Simulation summary

According to ωB97M-V//r2SCAN+rVV10, the ligand transfer F* + In(CH3)3 → CH3* + InF(CH3)2, which hands CH3 to a top Si atom (originally bonded to 3 O and 1 F) on α-cristobalite SiO₂(101) with 4.9 F atoms per nm² (1.63 nm² surface cell) (remark: not checked against measurements) has a ΔE_ads before reaction (negative if bound) of -0.49 eV, an energy of the separated products relative to the separated reactants of 0.09 eV, a reaction energy with products still adsorbed, relative to the separated reactants of -0.67 eV and a product desorption energy of 0.76 eV. At the r2SCAN+rVV10 level, the etch step (*Si)2(*SiH)GeF + HF(g) → (*Si)(*SiH)GeF2 + *SiH (HF breaking the Ge-Si back bond; Ge in place of the reacting Si atom) on silicon (100)-(2×1) with a single hydrogen on each dimer atom (1.18 nm² surface cell) (remark: not checked against measurements) shows a ΔE_ads before reaction (negative if bound) of -0.56 eV and an energy of reaction, separated reactants to product of -0.07 eV.